Computed values

## orthorhombic NaKAuP [Ama2]
r2SCAN results
softest optical mode frequency at q = 0 (negative if unstable): 46.57 1/cm